DFT results

According to ωB97M-V//ωB97X-D3(BJ), the gas-phase dissociation NbPhCl4⁺ → NbPhCl3 + Cl⁺ (remark: not checked against measurements) has a reaction energy for dissociation at 0 K of 7.30 eV.